Simulation summary

Zr4AuInC2 [P-6m2] was studied in DFT (r2SCAN), where its reflectance (450 nm) equals 44 %, its reflectance (550 nm) equals 44 %, its reflectance (633 nm) equals 47 % and its reflectance (650 nm) equals 47 %. Within DFT (r2SCAN), La2MgIr3As4 [P-4m2] is found to have a reflectance (450 nm) of 39 %, a reflectance (550 nm) of 37 %, a reflectance (633 nm) of 40 % and a reflectance (650 nm) of 40 %. IrCuZn [P3m1] was studied in DFT (r2SCAN), where its reflectance (450 nm) equals 63 %, its reflectance (550 nm) equals 64 %, its reflectance (633 nm) equals 63 % and its reflectance (650 nm) equals 62 %. Within DFT (r2SCAN), Mg3Ag2Ga9 [Immm] is found to have a reflectance (450 nm) of 74 %, a reflectance (550 nm) of 73 %, a reflectance (633 nm) of 73 % and a reflectance (650 nm) of 73 %. Within DFT (r2SCAN), LuNiSn [Pnma] is found to have a reflectance (450 nm) of 43 %, a reflectance (550 nm) of 45 %, a reflectance (633 nm) of 51 % and a reflectance (650 nm) of 52 %. Within DFT (r2SCAN), BaPdAuAl2 [P4/nmm] is found to have a reflectance (450 nm) of 60 %, a reflectance (550 nm) of 63 %, a reflectance (633 nm) of 68 % and a reflectance (650 nm) of 68 %. Within DFT (r2SCAN), AgAuSn2 [P21/m] is found to have a reflectance (450 nm) of 69 %, a reflectance (550 nm) of 75 %, a reflectance (633 nm) of 74 % and a reflectance (650 nm) of 74 %. La2RuCuN [P4/mmm] was studied in DFT (r2SCAN), where its reflectance (450 nm) equals 45 %, its reflectance (550 nm) equals 58 %, its reflectance (633 nm) equals 61 % and its reflectance (650 nm) equals 62 %. Y2InGe [P21/m] was studied in DFT (r2SCAN), where its reflectance (450 nm) equals 45 %, its reflectance (550 nm) equals 42 %, its reflectance (633 nm) equals 40 % and its reflectance (650 nm) equals 41 %. Hf2PtP [P21/m] was studied in DFT (r2SCAN), where its reflectance (450 nm) equals 41 %, its reflectance (550 nm) equals 43 %, its reflectance (633 nm) equals 45 % and its reflectance (650 nm) equals 45 %. Ba4Ag5Au2 [P2/m] was studied in DFT (r2SCAN), where its reflectance (450 nm) equals 45 %, its reflectance (550 nm) equals 52 %, its reflectance (633 nm) equals 53 % and its reflectance (650 nm) equals 53 %. TaCuSi [Imma] was studied in DFT (r2SCAN), where its reflectance (450 nm) equals 50 %, its reflectance (550 nm) equals 52 %, its reflectance (633 nm) equals 52 % and its reflectance (650 nm) equals 53 %.